DFT results

c-boron nitride, holes in the valence band
functional: HSE06 with spin–orbit coupling
thermopower at 600 K for a doping level of 1e+18 cm⁻³: 677 μV/K
thermopower at 600 K for a doping level of 1e+19 cm⁻³: 479 μV/K
thermopower at 600 K for a doping level of 1e+20 cm⁻³: 284 μV/K
thermopower at 600 K for a doping level of 1e+21 cm⁻³: 112 μV/K

rhombohedral magnesium scandium hafnium oxide (MgSc₂HfO₆) (R3, #146), holes in the valence band
functional: r2SCAN with spin–orbit coupling
remark: The holes are so heavy that they may hop rather than move in bands, which the calculation assumes
thermopower at 600 K for a doping level of 1e+18 cm⁻³: 885 μV/K
thermopower at 600 K for a doping level of 1e+19 cm⁻³: 687 μV/K
thermopower at 600 K for a doping level of 1e+20 cm⁻³: 488 μV/K
thermopower at 600 K for a doping level of 1e+21 cm⁻³: 290 μV/K

trigonal magnesium fluorosulfate (MgS₂O₆F₂) (P3̄, #147), mobile electrons
functional: r2SCAN with spin–orbit coupling
thermopower at 600 K for a doping level of 1e+18 cm⁻³: -518 μV/K
thermopower at 600 K for a doping level of 1e+19 cm⁻³: -322 μV/K
thermopower at 600 K for a doping level of 1e+20 cm⁻³: -142 μV/K

monoclinic Ba₂TiOF₆ (Cc, #9), mobile electrons
functional: HSE06 with spin–orbit coupling
thermopower at 600 K for a doping level of 1e+18 cm⁻³: -802 μV/K
thermopower at 600 K for a doping level of 1e+19 cm⁻³: -604 μV/K
thermopower at 600 K for a doping level of 1e+20 cm⁻³: -405 μV/K
thermopower at 600 K for a doping level of 1e+21 cm⁻³: -205 μV/K